Calculated properties

Task: estimate the PET-OMat-S (machine-learned potential) result for LaMnSbO<sub>6</sub> [P312].
Answer: lowest optical phonon at the zone centre (negative if imaginary) 116.0 cm⁻¹

Q: What does hybrid DFT (HSE06) give for Y<sub>2</sub>Cu<sub>2</sub>Te [P-6m2]?
A: The lowest optical phonon at the zone centre (negative if imaginary) is 61.06 cm⁻¹.